- CoPt$_{6}$Cu$_{5}$ (space group No. 71): r2SCAN magnetic moment 0.25 μB per atom
- TiMo2TaS8 (space group P-6m2), +1.6% uniaxial strain along [1-100]: rev-vdW-DF2 average volume per atom 18.6 Å^3/atom
- Mn$_{4}$Cu$_{3}$Al (space group No. 71), under 6 GPa pressure: PBEsol density of states within about 0.2 eV of the Fermi energy 0.814 states/eV per atom
- MgY$_{2}$O$_{4}$ (space group No. 64): MACE-MPA-0 (machine-learned potential) ΔH$_{f}$ -3.30 eV per atom
- Ti3Pb (space group Pm-3m): WC density of states within about 0.2 eV of the Fermi energy 1.539 states/eV per atom, mean Fermi speed 1.956 10⁵ m/s
- ordered NaSi$_{0.75}$Ge$_{0.25}$ (space group No. 25), -1% biaxial strain parallel to (010): PBEsol density of states within about 0.2 eV of the Fermi energy 0.260 states/eV per atom, strain-induced change in total energy 1.228 meV/atom, average in-plane normal stress (+ tensile, − compressive) -0.869 GPa
- TiTaO$_{4}$ (space group No. 14): r2SCAN a-axis length 7.238 Å, lattice constant b 5.109 Å, lattice constant c 7.411 Å, mass per unit volume 7.221 g/cc, average nearest-neighbor distance ⟨d$_{NN}$⟩ 1.926 Å, β (conventional cell) 100.7 °
- C$_{14}$H$_{16}$Cl$_{2}$N$_{2}$O$_{6}$ (space group No. 2), under 2 GPa pressure: B1WC calculated minimum direct band gap 2.524 eV
- ordered AlP$_{0.25}$As$_{0.25}$Sb$_{0.5}$ (space group No. 8), ε_[001] = +1.5%, uniaxial: HSE06 a-axis length 13.68 Å, lattice constant b 4.127 Å, lattice constant c 7.304 Å, mass per unit volume 3.738 g/cc, average nearest-neighbor distance ⟨d$_{NN}$⟩ 2.478 Å, shortest center-to-vertex distance in the As coordination polyhedron 2.462 Å
- Mg2Sc6O (space group Fm-3m), -3.6% biaxial strain in the (001) plane, other dimensions held: LDA density of states within about 0.2 eV of the Fermi energy 1.125 states/eV per atom
- PdCo2Pt5Ni2 (space group P2/m), -2% uniaxial strain along [100]: EAM (force field) average volume per atom 13.2 Å^3/atom
- MgGeN$_{2}$ (magnesium germanium nitride) (space group No. 8): PBEsol electron effective mass m* 0.21 m0